diamond cubic Si (space group Fd-3m), In on Si's site next to interstitial Co, charge 0, spin 1, about C3v symmetry, nucleus: Si with 4 Si at 2.35 to 2.36 Å, 4.51 Å from the atom with the most spin, mean of 3 alike | r2SCAN on HSE06 geometries (remark: the isotropic part lacks core polarization) | isotropic HFCC of ²⁹Si -3.49 MHz | ²⁹Si dipolar hyperfine coupling T (A∥ = a_iso + 2T) -0.51 MHz